With PBEsol on r2SCAN+rVV10 geometries, we obtain for perovskite-type SrTiO3 ((110) film at +2% biaxial strain, space group Cc, pseudocubic axes a ≤ b) (remark: not checked against measurements) a mean Born effective charge of O along a of -3.11 e, a mean Born effective charge of O along b of -3.11 e and a mean Born effective charge of O along c of -2.96 e.
Calculations on the reaction AsHC(CH3)3* → AsH* + H* + CH2C(CH3)2(g) (β-hydride elimination; the group's β H atom goes to a surface Ge atom that is three or more bonds from its site) at the two atoms of one dimer (Ge-AsHC(CH3)3 and Ge-H) on (001)-(2×1) surface of Si with a Ge surface layer one atom thick, clean away from the reaction site (surface cell area 2.36 nm²) with r2SCAN+rVV10 yield a zero-point correction to the reaction energy (to the separated products) of -0.17 eV.
Calculations on the reaction SiH3* + H* → SiH2* + H2(g) (elimination from an adsorbed fragment; the group's H leaves with the other site's H) at two bonded surface atoms (Ga-H and N-SiH3) on otherwise uncovered (10-10) surface of GaN (surface cell area 1.32 nm²) with r2SCAN+rVV10 yield a zero-point correction to the activation barrier of -0.09 eV and a zero-point correction to the reaction energy (to the separated products) of -0.19 eV.
Calculations on wurtzite AlN alloyed with Zn and Zr at 25% and 25% of the cation sites, respectively (fully relaxed, one Al24Zn12Zr12N48 SQS, uniform switching through the layered hexagonal (P6_3/mmc) structure) with HSE06 on r2SCAN+rVV10 geometries (remark: not checked against measurements) yield a switching barrier of 118.2 meV per formula unit.
Calculations on the gas-phase ion-pair formation e⁻ + TiCpCl3 → TiCl3⁻ + Cp⁺ + e⁻ with r2SCAN-D4//ωB97X-D3(BJ) (remark: not checked against measurements) yield a thermochemical threshold energy at 0 K of 9.57 eV.
With r2SCAN+rVV10, we obtain for initially bare amorphous InGaZnO4, after replacing 0.9 O per nm² by 2 F each (1.16 nm² cell) (remark: from a provisional projection; one patch of a glass that a learned potential made) a mean ICOHP of the intact back bonds to O before the modification (surface Zn bonded to 1 F of the added atoms) of -2.29 eV and a mean ICOHP of the intact back bonds to O after the modification (surface Zn bonded to 1 F of the added atoms) of -2.06 eV.
With r2SCAN+rVV10, we obtain for rutile TiO2 with 2 Al for Ti and 2 Sb for Ti in 8 formula units (lowest arrangement found, stress-free, space group Cmmm) (remark: not checked against measurements) a largest displacement of O from its ideal site of 0.05 Å.
Calculations on one CO molecule in a-SiO2 (normal density, bond-switching model) (at the bottleneck of one simulation cell, within a ring of 8 Si and 8 O, centered 2.01 Å from the nearest atom of the unperturbed glass, shortest contact C···O 2.48 Å) with r2SCAN+rVV10 (remark: not checked against measurements; the glass is a bond-switching model) yield a barrier to permeation (highest point of the easiest path through the glass, relative to the free gas) of 0.90 eV, a barrier to diffusion (highest point of the easiest path through the glass, relative to the lowest site) of 1.22 eV and a zero-point correction to the barrier to permeation of 0.05 eV.